DFT results

Calculations on As1 In4 P2 Sb1 (I-42m) with r2SCAN yield a cell volume per atom of 28.6 A^3/atom.